[HISS] NbWMo4 in #65: elastic-constant Debye temperature TD = 456.0 K
[PBEsol] ZrMo5 in Cmmm: elastic-constant Debye temperature TD = 422.2 K
[vdW-DF2] Ti2InGa in P4/mmm: elastic-constant Debye temperature TD = 342.3 K
[N12] CdBe3S3Te in #160: elastic-constant Debye temperature TD = 392.0 K
[r2SCAN] PdPt5B2 in #71, on the lattice of PdNi5B2: elastic-constant Debye temperature TD = 391.1 K
[PET-OMat-S (machine-learned potential)] Cr2Fe in #63: elastic-constant Debye temperature TD = 522.6 K
[PBEsol] MgZn4STe4 in I-4m2: elastic-constant Debye temperature TD = 228.0 K
[r2SCAN] Fr4HgP2 in R-3m: elastic-constant Debye temperature TD = 93.36 K
[PBEsol] LaZr2Sn in Cmcm: elastic-constant Debye temperature TD = 203.7 K
[r2SCAN] Cu4InSn2Sb in #25: elastic-constant Debye temperature TD = 250.2 K
[N12] VCuGa2 in #123: elastic-constant Debye temperature TD = 439.3 K
[GFN1-xTB (tight binding)] TaSi3C4 in Amm2: elastic-constant Debye temperature TD = 574.8 K
[SevenNet-l3i5 (machine-learned potential)] LuVPO in #51: elastic-constant Debye temperature TD = 298.5 K
[PBEsol] ordered PdS0.5Se0.5 in #115: elastic-constant Debye temperature TD = 190.9 K
[r2SCAN] LaPd3Ge in Imma: elastic-constant Debye temperature TD = 221.7 K
[PBEsol] NbIrSi in #62: elastic-constant Debye temperature TD = 452.4 K
[BEEF-vdW] RhSbS in Pmn21: elastic-constant Debye temperature TD = 348.6 K
[r2SCAN] NiAgRu6 in #10: elastic-constant Debye temperature TD = 476.1 K
[PBEsol] CdTiWO6 in #163: elastic-constant Debye temperature TD = 410.1 K
[PET-OMat-S (machine-learned potential)] CrCu4 in #2 (remark: not the ground state): elastic-constant Debye temperature TD = 361.7 K
[PET-OMat-S (machine-learned potential)] Ga3AlNP3 in #25: elastic-constant Debye temperature TD = 478.1 K
[r2SCAN] CdZr3O in #63: elastic-constant Debye temperature TD = 389.5 K
[PBEsol] Ir2Pt2Cu3 in C2/m: elastic-constant Debye temperature TD = 323.9 K
[r2SCAN] CsKS in #62, on the lattice of RbKS: elastic-constant Debye temperature TD = 184.4 K
[PBEsol] Ge3Si3N8 in P-6: elastic-constant Debye temperature TD = 703.4 K
[PBEsol] Pd2InPb3 in #42: elastic-constant Debye temperature TD = 180.9 K
[PBEsol] Gd2Au2In in #127: elastic-constant Debye temperature TD = 197.4 K
[EAM (force field)] B2 nickel monoaluminide: elastic-constant Debye temperature TD = 487.0 K
[PBEsol] Sr2Cu2Cr2TeS5 in #6: elastic-constant Debye temperature TD = 318.9 K
[PBEsol] ScGaB2O6 in #148: elastic-constant Debye temperature TD = 749.9 K
[PBEsol] wurtzite mercury sulfide: elastic-constant Debye temperature TD = 141.5 K; vs experiment: HgS (phase not stated): Debye temperature 152 K (calorimetric, extrapolated to 0 K)
[PBEsol] K2AlInSb2 in #8: elastic-constant Debye temperature TD = 157.3 K